Q: What does GFN1-xTB (tight binding) give for In3Ga4AlN8 (Pm, no. 6)?
A: The lowest zone-centre optic mode frequency (negative when imaginary) is 54.59 1/cm.

Q: What does SCAN+rVV10 give for IrSeF (P3m1)?
A: The ΔH_f is -0.8 eV atom⁻¹.